r2SCAN+rVV10 run on magnesium lead sulfide Mg2Pb3S5 (space group #166), uniaxial strain ε = -1% along [1-100] finished: E_strained − E_unstrained = 0.511 meV per atom, axial stress under uniaxial loading (tensile positive) = -0.723 GPa
GGA-PBEsol run on Al3GeLa (space group #107) (remark: without LO-TO splitting) finished: top zone-centre optical mode = 345 1/cm